Calculated properties

We ran mTASK on Co3Ir3WTa [Amm2] and found that its density of states within about 0.4 eV of the Fermi level is 0.546 states/eV per atom, its spin polarisation near the Fermi level is -43.53 % and its largest spin moment on one atom is 1.618 μB.